Computed values

1. AgAsSe (space group P-3m1), on the lattice of CuAsSe: OFR2 N(E) within ~0.2 eV of E_F 0.346 states/eV per atom